polar orthorhombic (Pca21) Hf0.5Zr0.5O2 with Y on 6.25% of the cation sites and compensating vacancies on 1.56% of the O sites, clamped to the polar phase's (001) plane at +1% biaxial strain, in its own lowest orientation, one quasi-random Hf15Zr15Y2O63 cell by r²SCAN (remark: not checked against measurements) => calculated bandgap (counting any defect levels) 3.89 eV